Computed values

* hexagonal Os2 Sm1 [P63/mmc]: r²SCAN ρ × λ (worst axis) 11.9 ×10⁻¹⁶ Ω m²